First-principles data

## monoclinic HfO2 (-111) surface after fluorination (18.3 × 10¹⁴ F atoms/cm²), surface O atom (bonded to 3 Hf; 3.2 Å below the adsorbate-free surface's top heavy atom; one of 2 alike) beside intact adsorbed Hf(NEtMe)4, coverage 0.76 per nm²
r2SCAN on r2SCAN+rVV10 geometries results
remark: the surface is metastable, as it has a lower form; a bond of the surface opens
Bader charge of O (ground state): -1.27 e
Bader charge of O (with the core hole, counting its charge): -0.77 e

## Si–O bond cleavage in SiH(OSiH3)2–OSiH3 (HSQ cluster model) by HF2⁻ in aqueous solution, 3 further explicit waters, etchant at 1 mol/L, associative path
r2SCAN-D4/SMD//B3LYP-D4 results
remark: this method missed its lab check; the change with temperature is unreliable
log10 of the Eyring rate per bond in s⁻¹ (80 °C, 1 mol/L of etchant): 4.5

## bare TiN(100) surface, surface Ti atom (bonded to 5 N, and to N of the adsorbate; level with the adsorbate-free surface's top heavy atom; one of 2 alike) beside the adsorbed product of the step N2H4 → NHNH2* + H* (N2H4 dissociates at a bond to H), coverage 0.86 per nm²
RPBE ΔSCF on r2SCAN+rVV10 geometries results
remark: its lab check passed, but had no case like this; the program warned about the relaxation's electronic state; the product may have lower forms
core-level Ti 2p3/2 binding-energy shift (relative to the substrate's own line): 0.22 eV

## uncovered W(100) substrate, one impact of a neutral 15 eV He atom, incident along the normal, on a line that passes 1.18 Å from W at the top and 1.37 Å from W 1.5 Å below the top, slab at 0 K, depths below the host's highest atom, negative above it
r2SCAN molecular dynamics results
remark: one trajectory, not a mean
depth of the projectile (at 436.4 fs): 1.99 Å

## polar o-ZrO2 with 12.5% of the cations replaced by Ti, (001) film at 0% biaxial strain, one quasi-random Zr28Ti4O64 cell, uniform polarization reversal with oxygen crossing the cation planes, through Pbcm
HSE06 on r2SCAN+rVV10 geometries results
remark: not checked against measurements
switching barrier: 142.5 meV per formula unit

## aqueous conversion of [Zr(C3H3O4)(OH)(H2O)4]²⁺ (pentagonal bipyramidal, singlet, ligand bound by 2 carboxyl O, protonated at carboxyl O) to [Zr(C3H3O4)(OH)(H2O)5]²⁺ (capped octahedral, singlet, ligand bound by 1 carboxyl O, protonated at carboxyl O), balanced by liquid water; ligand, in any protonation state: malonate
r2SCAN-D4/SMD//B3LYP-D4 with no outer waters results
remark: not checked against measurements
standard Gibbs energy change at 25 °C: 7.8 kJ/mol

## 4H-SiC, complex formed by substitutional Cl on the C site and substitutional Be on the Si site, on the hexagonal site of C and the quasi-cubic site of Si, net spin 0 μB at charge +1 and 1 μB at charge 0, in a metastable form at charge +1
r²SCAN results
remark: depends on the cell's size
mass-weighted displacement ΔQ between the charge states (+1/0): 1.46 amu^½ Å
largest displacement of an atom between the charge states (+1/0): 0.25 Å

## sapphire (Al2O3), Ni interstitial, charge -1, spin 1/2, about C1 symmetry, nucleus: Al with 5 O at 1.83 to 2.07 Å and 1 Ni at 2.28 Å, 2.28 Å from the atom with the most spin
PBEsol on HSE06 geometries results
remark: this charge is never the stable one
quadrupole coupling eQVzz/h of ²⁷Al: -10.1 MHz
net spin on the atom (in its Voronoi cell): 0.077 electrons

## the gas-phase dissociative electron attachment e⁻ + MnCp(CO)2(NCMe) → MnCp(CO)(NCMe)⁻ (rearranged) + CO, NCMe: acetonitrile
ωB97M-V//ωB97X-D3(BJ) results
remark: not checked against measurements; the double hybrid and the other functionals disagree; a ground state's spin is unsure; spin-contaminated
thermochemical threshold energy at 0 K: 0.51 eV

## aqueous Ga(OH)2(H2O)-AsH2 + HF reaction (Ga–As cleavage, GaAs cluster model), no further explicit waters, etchant at 1 mol/L, a path on which the metal first binds the new group
LC-ωPBE-D3(BJ)/SMD//B3LYP-D4 results
remark: this method missed its lab check; includes the metal's uptake of water; the metal may hold too few waters
Gibbs energy of the reactant complex relative to the separated reactants (25 °C): -11.4 kJ/mol
Gibbs energy of the first transition state relative to the separated reactants (Ga-F forms, Ga-O breaks and H transfer, 25 °C): 22.9 kJ/mol
Gibbs energy of the first intermediate relative to the separated reactants (with the bond whole and a new group other than water on the metal, 25 °C): -36.2 kJ/mol
Gibbs energy of the second transition state relative to the separated reactants (2 H transfers, 25 °C): 36.1 kJ/mol
Gibbs energy of the second intermediate relative to the separated reactants (with the bond whole and a new group other than water on the metal, 25 °C): -29.8 kJ/mol
Gibbs energy of the product complex relative to the separated reactants (25 °C): -22.7 kJ/mol

## HfC (Fm-3m), Mn on C's site, rich limits set by the pure elements or spontaneous vacancies, ignoring other compounds
optB86b-vdW on r2SCAN geometries results
remark: not checked against measurements
solution energy (Hf-rich, Mn from bulk Mn): 5.04 eV
solution energy (C-rich, Mn from bulk Mn): 6.46 eV

## monoclinic Ga2O3, substitutional Se on the O site, on the O site with 4 Ga neighbours at a mean 2.01 Å, net spin 0 μB at charge +6 and 1 μB at charge +5
HISS results
remark: it has rearranged away from the named sites; one charge is never the lowest (negative U); an unsure charge correction
mass-weighted displacement ΔQ between the charge states (+6/+5): 3.90 amu^½ Å
largest displacement of an atom between the charge states (+6/+5): 0.34 Å

## cassiterite (SnO2), substitutional Mo on the Sn site, net spin 1 μB at charge +1 and 2 μB at charge 0
HISS results
mass-weighted displacement ΔQ between the charge states (+1/0): 1.15 amu^½ Å
largest displacement of an atom between the charge states (+1/0): 0.09 Å

## amorphous oxide with a metal composition of In:Ga:Zn = 2:3:1, In atom (bonded to 5 O; to 6 O without the defect; 3.18 Å from the defect) at interstitial H (charge -1; as H on metal; nearest metals In at 1.8 Å, Ga at 1.9 Å, In at 2.5 Å, Zn at 2.6 Å and In at 3.2 Å)
r²SCAN results
remark: not checked against measurements; a learned potential made the glass; usually not the lowest form at this charge; without the cell's charged background, about 0.2 eV higher per unit of positive charge; with the core hole its sign may differ
initial-state In 1s binding-energy shift (relative to its element's mean in the defect-free film): 0.81 eV
initial-state In 1s binding-energy shift (relative to the same atom without the defect): 0.15 eV

## aqueous-phase H3O⁺-promoted hydrolysis of the P–O linkage in PH(O)(OCH2CH3)-OCH2CH3, 3 further explicit waters, etchant at 1 mol/L, associative path
ωB97M-V/C-PCM//B3LYP-D4 results
remark: this method missed its lab check; probably too high, as the hydronium must stay beside the bond
Gibbs energy of the first transition state relative to the separated reactants (P-O forms and 2 H transfers, 25 °C): 114.0 kJ/mol
Gibbs energy of the product complex relative to the separated reactants (25 °C): 26.2 kJ/mol

## gaseous Co(CO)2(NO)(NMe3), name: dicarbonyl(nitrosyl)(trimethylamine)cobalt
B2GP-PLYP-D3(BJ)//ωB97X-D3(BJ) results
remark: not checked against measurements
adiabatic ionization energy: 7.38 eV
adiabatic electron affinity (the anion is in loosely held pieces): 0.19 eV
anion vertical detachment energy (the anion is in loosely held pieces): 1.20 eV